Calculated properties

crystal  symmetry  case  experimental value  theory  remark  result
Al2GeO4F2  Pnma  -  -  GGA-PBEsol  -  hole eff. mass (directional harmonic avg.) 2.103 m_0
Ge7Si5  P3m1  -  -  GGA-PBE  -  hole eff. mass (directional harmonic avg.) 0.095 m_0
H2CdGeO4  Pm  +1% biaxial strain in the (001) plane, other dimensions held  -  GGA-PBEsol  -  hole eff. mass (directional harmonic avg.) 1.517 m_0
cadmium sulphide  P63mc  +1% equibiaxial strain in (10-10), other strain components zero  unstrained CdS (wurtzite, zincblende): hole mass 0.8 m_e (300 K)  GGA-PBE  -  hole eff. mass (directional harmonic avg.) 0.314 m_0; ΔE vs. the undeformed cell 1.417 meV per atom; average in-plane normal stress (+ tensile, − compressive) 1.157 GPa
Pb2ZrHfO6  Pmm2  +1.6% uniaxial strain along [001]  -  GGA-PBE  doubtful  hole eff. mass (directional harmonic avg.) 0.608 m_0
CrNaTeS4  P2/m  -  -  GGA-PBE  -  hole eff. mass (directional harmonic avg.) 1.455 m_0; largest on-site spin moment 2.695 Bohr magnetons
In2Sc3N5  C2/m  +0.5% [001] uniaxial strain  -  GGA-PBE  doubtful: the differences between the cells may be largely numerical noise or rounding  hole eff. mass (directional harmonic avg.) 0.478 m_0
Hf2BiKO6  Amm2  -  -  GGA-PBEsol  -  hole eff. mass (directional harmonic avg.) 1.730 m_0
HfZrTi2O8  Pm  -0.8% biaxial strain in the (001) plane  -  PBE+U  doubtful  hole eff. mass (directional harmonic avg.) 2.801 m_0
Br2Cl3F3  Cm  [010] axis strained by -3.6%, remaining dimensions unchanged  -  PBE+D3(BJ)  doubtful  hole eff. mass (directional harmonic avg.) 3.182 m_0
zinc silicon nitride  P3m1  -  -  GGA-PBEsol  -  hole eff. mass (directional harmonic avg.) 0.616 m_0
AlGa3InY3N8  Pm  +1% [001] uniaxial strain  -  GGA-PBE  -  hole eff. mass (directional harmonic avg.) 2.297 m_0; ΔE vs. the undeformed cell 0.534 meV per atom; longitudinal stress in uniaxial tension (+) or compression (−) 1.242 GPa